Relaxed structures from a DFT study of atomic H adsorbed on Rh(111) precovered with 1.3 hfac per nm²

They can include metastable forms and reference structures, such as a clean host or a free molecule. Learned potentials proposed many of the starting structures, and made any amorphous part.

A slab (C10F12H3O4Rh100), relaxed in rev-vdW-DF2 with the first 50 atoms held:
129
Lattice="13.4753 0 0 -6.7377 11.67 0 0 0 25" pbc="T T F"
Rh 0 1.556 6
Rh 2.695 1.556 6
Rh 5.39 1.556 6
Rh 8.085 1.556 6
Rh 10.78 1.556 6
Rh -1.347 3.89 6
Rh 1.348 3.89 6
Rh 4.043 3.89 6
Rh 6.738 3.89 6
Rh 9.433 3.89 6
Rh -2.695 6.224 6
Rh 0 6.224 6
Rh 2.695 6.224 6
Rh 5.39 6.224 6
Rh 8.085 6.224 6
Rh -4.043 8.558 6
Rh -1.347 8.558 6
Rh 1.348 8.558 6
Rh 4.043 8.558 6
Rh 6.738 8.558 6
Rh -5.39 10.892 6
Rh -2.695 10.892 6
Rh 0 10.892 6
Rh 2.695 10.892 6
Rh 5.39 10.892 6
Rh 1.348 0.778 8.2
Rh 4.043 0.778 8.2
Rh 6.738 0.778 8.2
Rh 9.433 0.778 8.2
Rh 12.128 0.778 8.2
Rh 0 3.112 8.2
Rh 2.695 3.112 8.2
Rh 5.39 3.112 8.2
Rh 8.085 3.112 8.2
Rh 10.78 3.112 8.2
Rh -1.347 5.446 8.2
Rh 1.348 5.446 8.2
Rh 4.043 5.446 8.2
Rh 6.738 5.446 8.2
Rh 9.433 5.446 8.2
Rh -2.695 7.78 8.2
Rh 0 7.78 8.2
Rh 2.695 7.78 8.2
Rh 5.39 7.78 8.2
Rh 8.085 7.78 8.2
Rh -4.043 10.114 8.2
Rh -1.347 10.114 8.2
Rh 1.348 10.114 8.2
Rh 4.043 10.114 8.2
Rh 6.738 10.114 8.2
Rh -0.002 0.002 10.347
Rh 4.043 2.337 10.349
Rh 9.426 6.997 10.347
Rh -1.35 2.341 10.372
Rh 1.344 2.341 10.35
Rh 6.745 2.337 10.354
Rh 9.456 2.319 10.369
Rh -0.028 4.66 10.395
Rh 2.691 4.677 10.355
Rh 5.393 4.688 10.385
Rh 8.088 4.662 10.354
Rh 10.782 4.66 10.36
Rh -1.363 6.989 10.393
Rh 1.342 6.999 10.363
Rh 4.051 7.008 10.374
Rh 6.746 6.977 10.411
Rh -2.697 9.334 10.357
Rh 0.01 9.334 10.359
Rh 2.723 9.319 10.393
Rh 5.391 9.327 10.36
Rh 8.081 9.328 10.351
Rh -4.072 11.657 10.395
Rh -1.351 11.667 10.353
Rh 1.362 11.662 10.359
Rh 4.059 11.668 10.411
Rh 0.036 1.604 12.502
Rh 2.71 1.577 12.518
Rh 5.388 1.557 12.521
Rh 8.065 1.553 12.525
Rh 1.363 3.908 12.521
Rh 4.032 3.878 12.523
Rh 6.718 3.864 12.517
Rh 9.39 3.866 12.548
Rh -0.003 6.218 12.548
Rh 2.68 6.214 12.521
Rh -2.703 6.298 12.541
Rh -4.021 8.607 12.508
Rh -1.351 8.608 12.55
Rh 6.776 8.555 12.545
Rh -2.693 10.912 12.522
Rh -0.006 10.914 12.529
Rh 2.678 10.889 12.525
Rh 5.398 10.961 12.537
Rh 10.758 1.563 12.585
Rh 5.405 6.214 12.584
Rh 8.12 6.229 12.586
Rh 1.36 8.589 12.553
Rh -5.407 10.915 12.596
Rh -1.367 3.91 12.748
Rh 4.059 8.569 12.752
H -0.008 7.789 13.532
O 9.533 5.948 14.244
O 6.643 10.623 14.238
C 9.731 4.584 14.462
C 6.444 9.26 14.468
O 11.122 1.843 14.565
O 5.076 6.514 14.564
C -2.289 4.293 14.672
C 4.988 8.963 14.672
C -1.714 2.982 14.763
C 4.425 7.646 14.763
H -1.736 5.102 15.166
H 4.43 9.769 15.166
F 0.279 1.76 15.285
F 7.499 4.497 15.34
F 2.454 6.395 15.309
F -4.788 9.098 15.314
C 8.777 4.099 15.569
C 7.388 8.793 15.589
C -0.483 2.817 15.669
F 8.771 2.758 15.704
F 0.313 3.913 15.691
C 3.207 7.465 15.684
F 2.396 8.548 15.716
F 7.315 7.474 15.821
F 7.073 9.434 16.744
F 9.151 4.629 16.761
F -0.887 2.579 16.936
F 3.63 7.232 16.944

A slab (C10F12H3O4Rh100), relaxed in rev-vdW-DF2 with the first 50 atoms held:
129
Lattice="13.4753 0 0 -6.7377 11.67 0 0 0 25" pbc="T T F"
Rh 0 1.556 6
Rh 2.695 1.556 6
Rh 5.39 1.556 6
Rh 8.085 1.556 6
Rh 10.78 1.556 6
Rh -1.347 3.89 6
Rh 1.348 3.89 6
Rh 4.043 3.89 6
Rh 6.738 3.89 6
Rh 9.433 3.89 6
Rh -2.695 6.224 6
Rh 0 6.224 6
Rh 2.695 6.224 6
Rh 5.39 6.224 6
Rh 8.085 6.224 6
Rh -4.043 8.558 6
Rh -1.347 8.558 6
Rh 1.348 8.558 6
Rh 4.043 8.558 6
Rh 6.738 8.558 6
Rh -5.39 10.892 6
Rh -2.695 10.892 6
Rh 0 10.892 6
Rh 2.695 10.892 6
Rh 5.39 10.892 6
Rh 1.348 0.778 8.2
Rh 4.043 0.778 8.2
Rh 6.738 0.778 8.2
Rh 9.433 0.778 8.2
Rh 12.128 0.778 8.2
Rh 0 3.112 8.2
Rh 2.695 3.112 8.2
Rh 5.39 3.112 8.2
Rh 8.085 3.112 8.2
Rh 10.78 3.112 8.2
Rh -1.347 5.446 8.2
Rh 1.348 5.446 8.2
Rh 4.043 5.446 8.2
Rh 6.738 5.446 8.2
Rh 9.433 5.446 8.2
Rh -2.695 7.78 8.2
Rh 0 7.78 8.2
Rh 2.695 7.78 8.2
Rh 5.39 7.78 8.2
Rh 8.085 7.78 8.2
Rh -4.043 10.114 8.2
Rh -1.347 10.114 8.2
Rh 1.348 10.114 8.2
Rh 4.043 10.114 8.2
Rh 6.738 10.114 8.2
Rh 4.053 2.329 10.349
Rh 6.742 7.003 10.348
Rh 8.083 0.018 10.385
Rh 10.784 0.007 10.355
Rh -1.341 2.331 10.358
Rh 1.368 2.321 10.384
Rh 6.731 2.309 10.409
Rh 9.426 2.339 10.371
Rh -0.007 4.667 10.352
Rh 2.701 4.67 10.355
Rh 5.396 4.661 10.351
Rh 8.086 4.659 10.357
Rh 10.752 4.654 10.393
Rh -1.36 6.995 10.356
Rh 1.353 7.001 10.361
Rh 4.07 6.99 10.404
Rh 9.417 7.001 10.41
Rh -5.388 9.343 10.371
Rh -2.715 9.321 10.37
Rh -0.002 9.338 10.352
Rh 2.697 9.338 10.356
Rh 5.395 9.34 10.351
Rh -6.711 11.657 10.393
Rh -4.042 11.662 10.362
Rh -1.35 11.664 10.354
Rh 0.007 1.575 12.52
Rh 10.807 1.556 12.512
Rh -1.338 3.902 12.527
Rh 1.324 3.921 12.522
Rh 4.022 3.937 12.509
Rh 6.701 3.883 12.547
Rh -2.682 6.222 12.526
Rh -0.008 6.221 12.532
Rh 8.081 6.288 12.533
Rh -1.33 8.553 12.518
Rh 1.323 8.569 12.547
Rh 4.053 8.594 12.544
Rh 6.705 8.603 12.506
Rh -2.659 10.872 12.546
Rh 0.014 10.871 12.516
Rh 2.705 10.897 12.523
Rh 5.374 10.91 12.522
Rh 8.07 1.55 12.585
Rh 2.69 1.64 12.551
Rh 5.353 1.559 12.589
Rh 2.692 6.209 12.55
Rh 5.421 6.24 12.598
Rh -4.025 8.568 12.586
Rh 9.424 3.899 12.749
Rh -5.375 10.918 12.754
H 2.698 7.791 13.519
O 3.938 1.281 14.245
O 6.842 5.953 14.24
C 7.043 4.59 14.469
C -2.997 11.586 14.463
O 8.404 1.847 14.564
O -4.39 8.845 14.566
C 8.499 4.295 14.671
C -4.451 11.295 14.675
C 9.062 2.977 14.757
C -5.028 9.984 14.765
H 1.735 0.432 15.173
H 9.058 5.1 15.164
F 11.024 1.712 15.306
F 4.803 4.441 15.326
F 6.461 8.757 15.3
F -0.763 11.499 15.335
C 6.1 4.125 15.594
C -2.039 11.101 15.567
C 10.285 2.795 15.67
F 11.108 3.87 15.679
F -2.033 9.76 15.7
C 7.218 9.821 15.674
F 6.417 10.914 15.685
F 6.164 2.805 15.821
F 6.427 4.76 16.749
F -2.41 11.63 16.761
F 9.871 2.586 16.938
F 7.624 9.598 16.942

A slab (C10F12H3O4Rh100), relaxed in rev-vdW-DF2 with the first 50 atoms held:
129
Lattice="13.4753 0 0 -6.7377 11.67 0 0 0 25" pbc="T T F"
Rh 0 1.556 6
Rh 2.695 1.556 6
Rh 5.39 1.556 6
Rh 8.085 1.556 6
Rh 10.78 1.556 6
Rh -1.347 3.89 6
Rh 1.348 3.89 6
Rh 4.043 3.89 6
Rh 6.738 3.89 6
Rh 9.433 3.89 6
Rh -2.695 6.224 6
Rh 0 6.224 6
Rh 2.695 6.224 6
Rh 5.39 6.224 6
Rh 8.085 6.224 6
Rh -4.043 8.558 6
Rh -1.347 8.558 6
Rh 1.348 8.558 6
Rh 4.043 8.558 6
Rh 6.738 8.558 6
Rh -5.39 10.892 6
Rh -2.695 10.892 6
Rh 0 10.892 6
Rh 2.695 10.892 6
Rh 5.39 10.892 6
Rh 1.348 0.778 8.2
Rh 4.043 0.778 8.2
Rh 6.738 0.778 8.2
Rh 9.433 0.778 8.2
Rh 12.128 0.778 8.2
Rh 0 3.112 8.2
Rh 2.695 3.112 8.2
Rh 5.39 3.112 8.2
Rh 8.085 3.112 8.2
Rh 10.78 3.112 8.2
Rh -1.347 5.446 8.2
Rh 1.348 5.446 8.2
Rh 4.043 5.446 8.2
Rh 6.738 5.446 8.2
Rh 9.433 5.446 8.2
Rh -2.695 7.78 8.2
Rh 0 7.78 8.2
Rh 2.695 7.78 8.2
Rh 5.39 7.78 8.2
Rh 8.085 7.78 8.2
Rh -4.043 10.114 8.2
Rh -1.347 10.114 8.2
Rh 1.348 10.114 8.2
Rh 4.043 10.114 8.2
Rh 6.738 10.114 8.2
Rh 6.748 2.329 10.349
Rh -4.037 7.003 10.348
Rh 5.39 9.337 10.349
Rh 0.004 0.009 10.355
Rh 10.778 0.018 10.385
Rh 1.354 2.334 10.359
Rh 4.063 2.321 10.385
Rh 9.426 2.308 10.408
Rh 12.12 2.34 10.373
Rh -0.028 4.654 10.394
Rh 2.686 4.667 10.352
Rh 5.396 4.669 10.356
Rh 8.091 4.661 10.351
Rh 10.782 4.659 10.356
Rh -1.361 7.002 10.411
Rh 1.336 6.995 10.363
Rh 4.046 7.001 10.355
Rh 6.767 6.988 10.396
Rh -5.384 9.341 10.351
Rh -2.691 9.343 10.372
Rh -0.02 9.32 10.371
Rh 2.691 9.338 10.353
Rh -4.016 11.658 10.392
Rh -1.348 11.662 10.362
Rh 1.345 11.664 10.354
Rh 0.024 1.55 12.512
Rh 2.702 1.574 12.52
Rh 1.356 3.89 12.524
Rh 4.023 3.921 12.521
Rh 6.715 3.939 12.51
Rh 9.393 3.884 12.547
Rh 5.39 6.239 12.524
Rh -2.704 6.287 12.533
Rh -4.082 8.604 12.507
Rh 4.054 8.566 12.517
Rh 6.724 8.578 12.518
Rh -5.406 10.906 12.521
Rh 0.035 10.876 12.546
Rh 2.711 10.87 12.519
Rh 5.401 10.883 12.52
Rh 10.765 1.547 12.586
Rh 5.386 1.642 12.551
Rh 8.049 1.561 12.587
Rh -0.009 6.209 12.558
Rh 2.724 6.217 12.56
Rh 8.104 6.247 12.599
Rh -1.342 8.575 12.579
Rh 1.369 8.583 12.555
Rh -1.361 3.896 12.75
Rh -2.683 10.92 12.755
H 1.363 6.998 13.52
O 6.629 1.282 14.245
O 9.528 5.953 14.238
C 9.73 4.591 14.469
C -0.306 11.588 14.465
O 11.094 1.85 14.565
O -1.697 8.848 14.561
C -2.288 4.298 14.671
C -1.76 11.297 14.677
C 11.751 2.98 14.758
C -2.338 9.986 14.762
H 4.427 0.434 15.175
H -1.73 5.105 15.163
F 0.24 1.719 15.307
F 7.489 4.437 15.323
F -4.327 8.76 15.286
F 1.93 11.492 15.332
C 8.788 4.124 15.593
C 0.651 11.105 15.57
C -0.501 2.801 15.671
F 0.321 3.877 15.679
C -3.567 9.818 15.67
F 0.648 9.765 15.715
F -4.365 10.913 15.692
F 8.854 2.805 15.821
F 9.111 4.761 16.748
F 0.287 11.646 16.76
F -0.914 2.592 16.94
F -3.162 9.581 16.936

A slab (C10F12H3O4Rh100), relaxed in rev-vdW-DF2 with the first 50 atoms held:
129
Lattice="13.4753 0 0 -6.7377 11.67 0 0 0 25" pbc="T T F"
Rh 0 1.556 6
Rh 2.695 1.556 6
Rh 5.39 1.556 6
Rh 8.085 1.556 6
Rh 10.78 1.556 6
Rh -1.347 3.89 6
Rh 1.348 3.89 6
Rh 4.043 3.89 6
Rh 6.738 3.89 6
Rh 9.433 3.89 6
Rh -2.695 6.224 6
Rh 0 6.224 6
Rh 2.695 6.224 6
Rh 5.39 6.224 6
Rh 8.085 6.224 6
Rh -4.043 8.558 6
Rh -1.347 8.558 6
Rh 1.348 8.558 6
Rh 4.043 8.558 6
Rh 6.738 8.558 6
Rh -5.39 10.892 6
Rh -2.695 10.892 6
Rh 0 10.892 6
Rh 2.695 10.892 6
Rh 5.39 10.892 6
Rh 1.348 0.778 8.2
Rh 4.043 0.778 8.2
Rh 6.738 0.778 8.2
Rh 9.433 0.778 8.2
Rh 12.128 0.778 8.2
Rh 0 3.112 8.2
Rh 2.695 3.112 8.2
Rh 5.39 3.112 8.2
Rh 8.085 3.112 8.2
Rh 10.78 3.112 8.2
Rh -1.347 5.446 8.2
Rh 1.348 5.446 8.2
Rh 4.043 5.446 8.2
Rh 6.738 5.446 8.2
Rh 9.433 5.446 8.2
Rh -2.695 7.78 8.2
Rh 0 7.78 8.2
Rh 2.695 7.78 8.2
Rh 5.39 7.78 8.2
Rh 8.085 7.78 8.2
Rh -4.043 10.114 8.2
Rh -1.347 10.114 8.2
Rh 1.348 10.114 8.2
Rh 4.043 10.114 8.2
Rh 6.738 10.114 8.2
Rh 10.78 4.664 10.346
Rh 1.35 7.002 10.349
Rh 9.424 7.001 10.35
Rh 8.076 9.331 10.347
Rh 5.396 0.006 10.35
Rh 8.087 0.015 10.366
Rh 10.778 0.025 10.369
Rh 13.469 0.004 10.362
Rh -1.342 2.326 10.371
Rh 1.324 2.319 10.394
Rh 4.039 2.329 10.357
Rh 9.439 2.347 10.412
Rh 6.739 2.366 10.395
Rh 0.003 4.662 10.351
Rh 2.702 4.661 10.355
Rh 5.402 4.672 10.372
Rh 8.079 4.672 10.36
Rh -1.374 6.984 10.396
Rh 4.06 6.996 10.386
Rh 6.719 7.021 10.41
Rh -2.696 9.332 10.354
Rh -0.002 9.332 10.362
Rh 2.7 9.34 10.362
Rh 5.386 9.341 10.354
Rh -4.062 11.661 10.385
Rh 2.711 1.545 12.523
Rh 5.396 1.542 12.531
Rh 8.075 1.554 12.529
Rh -1.29 3.902 12.502
Rh 1.369 3.897 12.526
Rh 4.025 3.866 12.516
Rh 9.493 3.868 12.531
Rh 0.025 6.228 12.518
Rh 2.683 6.217 12.519
Rh 8.1 6.26 12.547
Rh -1.346 8.543 12.531
Rh 1.347 8.527 12.549
Rh 4.027 8.544 12.521
Rh -3.99 8.559 12.509
Rh -5.319 10.856 12.542
Rh -2.659 10.895 12.519
Rh 5.353 10.866 12.547
Rh 10.781 1.537 12.582
Rh -2.689 6.195 12.595
Rh 5.391 6.236 12.588
Rh 6.764 8.592 12.585
Rh -0.024 10.897 12.555
Rh 2.706 10.89 12.55
Rh 0.016 1.534 12.749
Rh 6.752 3.894 12.753
H 1.335 10.1 13.527
O 9.823 5.109 14.239
O 7.226 9.958 14.245
C 8.541 5.615 14.468
C 6.143 10.811 14.464
O 11.205 1.723 14.561
O 5.482 5.797 14.566
C -0.12 0.547 14.672
C 7.561 4.499 14.671
C -0.965 1.703 14.76
C 6.137 4.666 14.76
H 0.855 0.621 15.169
H 7.982 3.614 15.163
F 4.067 3.597 15.323
F -1.029 4.038 15.287
F -3.951 7.635 15.321
F 4.94 8.926 15.335
C 8.607 6.665 15.592
C 5.248 10.227 15.572
F 5.896 2.445 15.679
C -0.491 2.85 15.667
F 0.856 2.994 15.684
C 5.376 3.695 15.678
F 4.092 10.902 15.72
F 7.429 7.265 15.819
F 8.998 6.068 16.747
F 5.902 10.27 16.76
F -0.893 2.616 16.935
F 5.412 4.154 16.947

A slab (C10F12H2O4Rh100), relaxed in rev-vdW-DF2 with the first 50 atoms held:
128
Lattice="13.4753 0 0 -6.7377 11.67 0 0 0 25" pbc="T T F"
Rh 0 1.556 6
Rh 2.695 1.556 6
Rh 5.39 1.556 6
Rh 8.085 1.556 6
Rh 10.78 1.556 6
Rh -1.347 3.89 6
Rh 1.348 3.89 6
Rh 4.043 3.89 6
Rh 6.738 3.89 6
Rh 9.433 3.89 6
Rh -2.695 6.224 6
Rh 0 6.224 6
Rh 2.695 6.224 6
Rh 5.39 6.224 6
Rh 8.085 6.224 6
Rh -4.043 8.558 6
Rh -1.347 8.558 6
Rh 1.348 8.558 6
Rh 4.043 8.558 6
Rh 6.738 8.558 6
Rh -5.39 10.892 6
Rh -2.695 10.892 6
Rh 0 10.892 6
Rh 2.695 10.892 6
Rh 5.39 10.892 6
Rh 1.348 0.778 8.2
Rh 4.043 0.778 8.2
Rh 6.738 0.778 8.2
Rh 9.433 0.778 8.2
Rh 12.128 0.778 8.2
Rh 0 3.112 8.2
Rh 2.695 3.112 8.2
Rh 5.39 3.112 8.2
Rh 8.085 3.112 8.2
Rh 10.78 3.112 8.2
Rh -1.347 5.446 8.2
Rh 1.348 5.446 8.2
Rh 4.043 5.446 8.2
Rh 6.738 5.446 8.2
Rh 9.433 5.446 8.2
Rh -2.695 7.78 8.2
Rh 0 7.78 8.2
Rh 2.695 7.78 8.2
Rh 5.39 7.78 8.2
Rh 8.085 7.78 8.2
Rh -4.043 10.114 8.2
Rh -1.347 10.114 8.2
Rh 1.348 10.114 8.2
Rh 4.043 10.114 8.2
Rh 6.738 10.114 8.2
Rh 4.053 2.329 10.35
Rh 6.742 7.004 10.348
Rh 8.083 0.018 10.385
Rh 10.784 0.009 10.356
Rh -1.341 2.331 10.36
Rh 1.368 2.321 10.385
Rh 6.731 2.308 10.409
Rh 9.425 2.339 10.372
Rh -0.008 4.666 10.352
Rh 2.701 4.668 10.357
Rh 5.396 4.661 10.351
Rh 8.086 4.659 10.358
Rh 10.752 4.654 10.394
Rh -1.361 6.995 10.356
Rh 1.352 7.001 10.355
Rh 4.072 6.989 10.396
Rh 9.417 7.001 10.41
Rh -5.387 9.343 10.372
Rh -2.716 9.321 10.37
Rh -0.004 9.339 10.353
Rh 2.697 9.339 10.35
Rh 5.397 9.341 10.352
Rh -6.711 11.658 10.393
Rh -4.042 11.662 10.363
Rh -1.35 11.664 10.355
Rh 0.007 1.576 12.521
Rh 10.806 1.554 12.514
Rh -1.336 3.906 12.528
Rh 1.327 3.922 12.524
Rh 4.019 3.94 12.511
Rh 6.699 3.885 12.548
Rh -2.679 6.223 12.527
Rh 0.006 6.231 12.528
Rh 2.694 6.239 12.526
Rh 8.078 6.289 12.534
Rh -1.327 8.554 12.522
Rh 1.348 8.556 12.52
Rh 4.028 8.577 12.519
Rh 6.701 8.604 12.508
Rh -2.658 10.872 12.547
Rh 0.016 10.868 12.519
Rh 2.704 10.88 12.521
Rh 5.374 10.907 12.523
Rh 8.071 1.548 12.585
Rh 2.691 1.642 12.551
Rh 5.354 1.559 12.588
Rh 5.409 6.247 12.599
Rh -4.024 8.568 12.585
Rh 9.422 3.9 12.751
Rh -5.375 10.917 12.755
O 3.938 1.281 14.246
O 6.835 5.955 14.239
C 7.037 4.593 14.469
C -2.996 11.586 14.464
O 8.4 1.851 14.563
O -4.388 8.845 14.564
C 8.494 4.3 14.67
C -4.45 11.295 14.675
C 9.059 2.982 14.755
C -5.028 9.984 14.763
H 1.737 0.432 15.174
H 9.051 5.106 15.165
F 11.022 1.72 15.303
F 4.797 4.439 15.326
F 6.456 8.761 15.287
F -0.761 11.495 15.333
C 6.096 4.126 15.594
C -2.039 11.101 15.568
C 10.28 2.8 15.67
F 11.102 3.876 15.684
F -2.036 9.761 15.705
C 7.218 9.819 15.67
F 6.422 10.915 15.692
F 6.163 2.806 15.823
F 6.421 4.763 16.749
F -2.407 11.634 16.76
F 9.866 2.586 16.936
F 7.623 9.582 16.936
